Calculated properties

- tetragonal TiFe2Ni9 (No. 123): r2SCAN meta-GGA ρλ along the worst axis 23.5 ×10⁻¹⁶ Ω m², spin polarization of the current 37 %
- trigonal Na2BaCoV2O8 (No. 147): r2SCAN+U absolute value of eQV_zz/h at the barium nucleus 87.8 MHz, highest NQR transition frequency for Ba 43.9 MHz, V_zz at the Co nucleus 9.48 ×10²¹ V/m², η_Q(Co) 0.27, absolute value of eQV_zz/h at the cobalt nucleus 96.3 MHz, highest NQR transition frequency for Co 20.5 MHz
- cubic YCu3Rh4O12 (No. 204): HSE06 hybrid DFT theoretical smallest direct band-gap energy E_g,dir 1.22 eV, theoretical band gap in the presence of spin-orbit coupling 1.14 eV, theoretical minimum direct band gap with spin-orbit coupling 1.14 eV
- monoclinic HgPtCl5 (No. 15): r2SCAN+rVV10 enthalpy of formation -0.66 eV per atom